Simulation summary

When MnInSi (space group No. 47) is calculated with PET-OMat-S (machine-learned potential), the ΔEf is 0.15 eV atom⁻¹.
We ran WC on Y3GeTe2 (space group P-3m1) and found that its ΔEf is -1.36 eV atom⁻¹.
We ran PBEsol+D3(BJ) on bismuth diselenide (space group No. 2) (remark: doubtful: it includes the strain energy of another functional's geometry) and found that its ΔEf is -0.19 eV atom⁻¹.
We ran vdW-DF3-opt2 on La₂SSeH₂ (space group No. 164) and found that its ΔEf is -1.69 eV atom⁻¹.
When Cs₂SnBrI₃ (space group No. 71) is calculated with GGA-PBEsol, the ΔEf is -1.36 eV atom⁻¹.
We ran PET-MAD-S 1.6 (machine-learned potential) on MgLaAg₂Cu₂ (space group No. 164) and found that its ΔEf is -0.14 eV atom⁻¹.
When KNaPH (space group No. 156) is calculated with WC, the ΔEf is -0.39 eV atom⁻¹.
We ran r²SCAN on TiTaN₂ (space group No. 164) and found that its ΔEf is -1.37 eV atom⁻¹.